1. the reaction SiBrN(CH3)2* → N(CH3)2* + SiBr* on Si-terminated NbSi2(10-12): harmonic transition-state theory on r²SCAN+rVV10//rev-vdW-DF2 (remark: the same calculation in rev-vdW-DF2 missed its lab check on barriers) lg(k_fwd/s⁻¹) at 200 °C 9.3, lg(k_fwd/s⁻¹) at 300 °C 10.0, lg(k_fwd/s⁻¹) at 400 °C 10.5, log10 of the backward rate constant in site⁻¹ s⁻¹ at 300 °C and unit coverages 6.4
2. reaction Co(iPr-amd)* → Co* + iPr-amd* on Co(0001), iPr-amd: N,N'-diisopropylacetamidinate: harmonic transition-state theory on optB88-vdW//rev-vdW-DF2 (remark: the same calculation in rev-vdW-DF2 missed its lab check on barriers) lg(k_fwd/s⁻¹) at 200 °C 6.7, lg(k_fwd/s⁻¹) at 300 °C 7.7, lg(k_fwd/s⁻¹) at 400 °C 8.4, log10 of the backward rate constant in site⁻¹ s⁻¹ at 300 °C and unit coverages 8.7
3. the reaction OSiO* → SiO* + O* on Rh(111): harmonic transition-state theory on optB88-vdW//rev-vdW-DF2 (remark: the same calculation in rev-vdW-DF2 missed its lab check on barriers) lg(k_fwd/s⁻¹) at 200 °C 6.4, lg(k_fwd/s⁻¹) at 300 °C 7.6, lg(k_fwd/s⁻¹) at 400 °C 8.4, log10 of the backward rate constant in site⁻¹ s⁻¹ at 300 °C and unit coverages 6.8
4. the reaction CO2* → CO* + O* on Al-terminated RuAl(100): harmonic transition-state theory on r²SCAN+rVV10//rev-vdW-DF2 (remark: the same calculation in rev-vdW-DF2 missed its lab check on barriers) lg(k_fwd/s⁻¹) at 200 °C 1.2, lg(k_fwd/s⁻¹) at 300 °C 3.4, lg(k_fwd/s⁻¹) at 400 °C 4.9, log10 of the backward rate constant in site⁻¹ s⁻¹ at 300 °C and unit coverages 7.3, log10 of the reactive sticking probability at 300 °C 0.0
5. TiBr4 + SiCl3 → TiBr3 + SiBrCl3 reaction with all species adsorbed on Si-terminated TiSi2(111) in the C54 structure: harmonic transition-state theory on rev-vdW-DF2 (remark: this method missed its lab check on barriers; close to its periodic image, so may depend on the cell's size; further bonds break past the saddle) log10(kf/s⁻¹) at 200 °C, per site at unit coverages -4.5, log10(kf/s⁻¹) at 300 °C, per site at unit coverages -1.6, log10(kf/s⁻¹) at 400 °C, per site at unit coverages 0.5, log10 of the backward rate constant in site⁻¹ s⁻¹ at 300 °C and unit coverages 4.1
6. reaction Al(Cp)* → Al* + (Cp)* on Al/Sc-terminated Al3Sc(111): harmonic transition-state theory on r²SCAN+rVV10//rev-vdW-DF2 (remark: the same calculation in rev-vdW-DF2 missed its lab check on barriers) lg(k_fwd/s⁻¹) at 200 °C 7.2, lg(k_fwd/s⁻¹) at 300 °C 8.0, lg(k_fwd/s⁻¹) at 400 °C 8.6, log10 of the backward rate constant in site⁻¹ s⁻¹ at 300 °C and unit coverages 4.4, log10 of the reactive sticking probability at 300 °C 0.0
7. splitting of chemisorbed CH3C(CH2)NCCH3 into adsorbed CH3C(CH)NCCH3 and a hydrogen adatom on Si-terminated CoSi2(111): harmonic transition-state theory on optB88-vdW//rev-vdW-DF2 (remark: the same calculation in rev-vdW-DF2 missed its lab check on barriers) lg(k_fwd/s⁻¹) at 200 °C 7.4, lg(k_fwd/s⁻¹) at 300 °C 8.1, lg(k_fwd/s⁻¹) at 400 °C 8.6, log10 of the backward rate constant in site⁻¹ s⁻¹ at 300 °C and unit coverages 8.0
8. breakup of surface-bound CH2C(O)CHCC into an adsorbed CH2CCHCC fragment and one oxygen adatom on the scandium/silicon-terminated (010) face of ScSi (c the shortest axis, b the longest): harmonic transition-state theory on rev-vdW-DF2 (remark: this method missed its lab check on barriers) lg(k_fwd/s⁻¹) at 200 °C -0.5, lg(k_fwd/s⁻¹) at 300 °C 1.9, lg(k_fwd/s⁻¹) at 400 °C 3.6
9. elementary step C2* → 2C* on the (10-15) facet of Ru: harmonic transition-state theory on optB88-vdW//rev-vdW-DF2 (remark: the same calculation in rev-vdW-DF2 missed its lab check on barriers) lg(k_fwd/s⁻¹) at 200 °C -5.2, lg(k_fwd/s⁻¹) at 300 °C -2.1, lg(k_fwd/s⁻¹) at 400 °C 0.1, log10 of the backward rate constant in site⁻¹ s⁻¹ at 300 °C and unit coverages -0.1
10. the reaction cyclo[CCHCHCHCH]* → CHCHCHCHC* on Al/Ir-terminated IrAl(110): harmonic transition-state theory on r²SCAN+rVV10//rev-vdW-DF2 (remark: the same calculation in rev-vdW-DF2 missed its lab check on barriers) lg(k_fwd/s⁻¹) at 200 °C 5.0, lg(k_fwd/s⁻¹) at 300 °C 6.4, lg(k_fwd/s⁻¹) at 400 °C 7.3, lg(k_rev/s⁻¹) at 300 °C 7.8
11. CH3O(ads) → CH3(ads) + O(ads) on NiSi(010) (Ni/Si termination, b < a < c): harmonic transition-state theory on rev-vdW-DF2 (remark: this method missed its lab check on barriers) lg(k_fwd/s⁻¹) at 200 °C 0.1, lg(k_fwd/s⁻¹) at 300 °C 2.5, lg(k_fwd/s⁻¹) at 400 °C 4.2, log10 of the backward rate constant in site⁻¹ s⁻¹ at 300 °C and unit coverages -8.3
12. decomposition of surface-bound C2H4 to surface-bound CH2CH and hydrogen adatom on Ir(211): harmonic transition-state theory on optB88-vdW//rev-vdW-DF2 (remark: the same calculation in rev-vdW-DF2 missed its lab check on barriers) lg(k_fwd/s⁻¹) at 200 °C 10.1, lg(k_fwd/s⁻¹) at 300 °C 10.6, lg(k_fwd/s⁻¹) at 400 °C 10.9, log10 of the backward rate constant in site⁻¹ s⁻¹ at 300 °C and unit coverages 7.1, log10 of the reactive sticking probability at 300 °C 0.0
13. the reaction Ti(CH3CH(CH3)O)4* → Ti(CH3CH(CH3)O)3(CH3C(CH3)O)* + H* on Al-terminated γ-TiAl(110): harmonic transition-state theory on optB88-vdW//rev-vdW-DF2 (remark: the same calculation in rev-vdW-DF2 missed its lab check on barriers) lg(k_fwd/s⁻¹) at 200 °C -2.1, lg(k_fwd/s⁻¹) at 300 °C 0.7, lg(k_fwd/s⁻¹) at 400 °C 2.6, log10 of the backward rate constant in site⁻¹ s⁻¹ at 300 °C and unit coverages 1.9, log10 of the reactive sticking probability at 300 °C 0.0
14. reaction of adsorbed CH with adsorbed O to form adsorbed OH and adsorbed C on Pt(111): harmonic transition-state theory on rev-vdW-DF2 (remark: this method missed its lab check on barriers) log10(kf/s⁻¹) at 200 °C, per site at unit coverages -6.5, log10(kf/s⁻¹) at 300 °C, per site at unit coverages -3.0, log10(kf/s⁻¹) at 400 °C, per site at unit coverages -0.6, log10 of the backward rate constant in site⁻¹ s⁻¹ at 300 °C and unit coverages 0.9
15. the reaction CH3OH* + F* → CH3O* + HF* on Mo(321): harmonic transition-state theory on RPBE//rev-vdW-DF2 log10(kf/s⁻¹) at 200 °C, per site at unit coverages 5.5, log10(kf/s⁻¹) at 300 °C, per site at unit coverages 6.7, log10(kf/s⁻¹) at 400 °C, per site at unit coverages 7.6, log10 of the backward rate constant in site⁻¹ s⁻¹ at 300 °C and unit coverages 9.0
16. splitting of chemisorbed SiF2CH3 into adsorbed SiFCH3 and a fluorine adatom on Si-terminated Mo3Si(110): harmonic transition-state theory on rev-vdW-DF2 (remark: this method missed its lab check on barriers) lg(k_fwd/s⁻¹) at 200 °C 9.6, lg(k_fwd/s⁻¹) at 300 °C 10.2, lg(k_fwd/s⁻¹) at 400 °C 10.6, log10 of the backward rate constant in site⁻¹ s⁻¹ at 300 °C and unit coverages 11.4